Computed values

Task: estimate the PET-OMAD-S (machine-learned potential) result for monoclinic intermetallic CuAu$_{2}$Ag$_{6}$Sn$_{3}$ (space group #12).
Answer: formation energy per atom -0.03 eV per atom

Q: What does LDA give for cubic Cs$_{2}$RbWF$_{6}$ (cesium rubidium tungsten fluoride) (space group #225) (remark: doubtful: it includes the strain energy of another functional's geometry)?
A: The formation energy per atom is -2.55 eV per atom.

Q: What does PBEsol give for SrSiO3 (space group Pm-3m)?
A: The formation energy per atom is -2.89 eV per atom.
In the lab, SrSiO3 (C2/c) shows a formation enthalpy of -371.2 kcal/mol (single crystal, 298 K).

Task: estimate the PET-MAD-S 1.6 (machine-learned potential) result for trigonal Au$_{2}$SnSTe$_{2}$ (space group #156).
Answer: formation energy per atom -0.05 eV per atom